BiNa<sub>6</sub>Sb (No. 187)
functional: DFT (r2SCAN)
computed VBM–CBM gap: 0.56 eV

CaFCl (P63/mmc)
functional: DFT (PBEsol)
computed VBM–CBM gap: 5.40 eV